First-principles data

NO adsorbed on Ir(111)-(2×2)-O with 0.25 ML O in fcc hollows, coverage 0.98 per nm², intact; r²SCAN+rVV10 (remark: not checked against measurements); binding energy to the surface (negative if bound): -2.25 eV
the third transition state in the aqueous cleavage of the In-O bond of [In(OH)3-OSi(OH)3]⁻ (a cluster model of a silicate of In) by H3PO4, 3 further explicit waters, etchant at 1 mol/L, a path on which the metal first binds the new group; at this point: In-O breaks; B3LYP-D4/C-PCM; r(In–O_leaving): 3.265 Å; magnitude of the imaginary frequency ν‡: 71 1/cm
pristine Pt(111), reaction RuCp2 → C10H9Ru* + H* (by C-H scission; RuCp2 = bis(cyclopentadienyl)ruthenium), 1.07 nm² cell; RPBE//r²SCAN+rVV10 (remark: r2SCAN+rVV10 missed its lab check on barriers; a higher saddle may lie on the way; crowded by its periodic images; its electronic state is in doubt; the adsorbed molecule has a nearly broken bond); barrier height measured from the adsorbed state: 1.14 eV
amorphous ternary oxide containing indium and zinc in a mole ratio of 1 to 1, Zn atom (bonded to 4 O; 3.14 Å from the defect) at an O vacancy holding two H (charge 0; as two H on metals; the missing O was bonded to 2 In and 1 Zn; nearest metals Zn at 1.9 Å, In at 2.0 Å, In at 2.1 Å, In at 3.1 Å and In at 3.4 Å); LAK on r²SCAN geometries (remark: such values missed their lab check; a learned potential made the glass; includes a lasting rearrangement of the glass); C_Q (e²qQ/h) of ⁶⁷Zn: 29.6 MHz